First-principles data

At the r2SCAN+rVV10 level, ZnGeSiO₅ in P2/c shows a net spin moment of 0.00 μB/atom.

According to r2SCAN, a (0001)-oriented surface of BiFe₃Ta₃Sb₂ in P3m1 (treated as non-magnetic) (remark: may be polar) has a surface energy σ of 1.83 J m⁻².

At the HSE06 level, Mn₂Ba₃As₂Te₂ in I4/mmm shows a calculated energy gap of 1.31 eV.

According to r2SCANh, Ga₂MgTe₄ in I4̄ has a calculated lowest direct bandgap of 2.55 eV, a calculated band gap in the presence of spin-orbit coupling of 2.08 eV, a crystallographic density D_x of 4.91 g/cm^3 and an energy relative to competing phases of -8 meV/atom.

At the r2SCAN level, AgRu₃Fe₃ in P3m1 shows a crystallographic density D_x of 10.14 g/cm^3, an energy relative to competing phases of 236 meV/atom, an E_coh of 4.87 eV/atom and an electronic density of states at the Fermi level N(E_F) of 0.73 per eV per atom.

According to r2SCAN+rVV10, AlGe5Bi2 in Cm has a formation energy from the elements of 0.05 eV/atom.

At the r2SCAN level, Re4Os5B in P-6m2 shows a bulk elastic modulus of 410 GPa.

At the r2SCAN level, Sn₃InAuRb₄ in Cc shows a crystallographic density D_x of 4.70 g/cm^3, an energy relative to competing phases of -18 meV/atom and an E_coh of 2.43 eV/atom.

At the r2SCAN+DMFT at 600 K with a fixed double counting level, CuV2S4 in Fd-3m (double counting: fixed, kelvin: 600) shows a smaller of the magnetic-ion shares of the valence and conduction band edge states in DMFT, taken as 0 when no gap exists or a wide band sets it of 0.00 %.

According to HSE06, In₂SiTe₅ in C2 has a calculated lowest direct bandgap of 1.53 eV.

According to r2SCAN, a (221)-oriented surface of triiron aluminide in Pm3̄n has a surface energy σ of 2.21 J m⁻².

According to r2SCAN, Ta₄Si₃ in Pbcm has a volume per atom of 15.9 Å3/atom.